Simulation summary

We ran r²SCAN+rVV10 on monoclinic BiAlRuTe5 (space group C2/m, #12) (remark: without spin-orbit coupling) and found that its calculated electronic band gap is 0.32 eV. We ran r²SCAN+U on rhombohedral RuV2O5 (space group R-3m, #166) and found that its calculated electronic band gap is 0.00 eV. When orthorhombic Ti4CuO2 (space group Cmcm, #63) is calculated with r2SCAN, the calculated electronic band gap is 0.00 eV. When MgScHfTiO6 (space group R3) is calculated with r2SCAN, the calculated electronic band gap is 0.80 eV.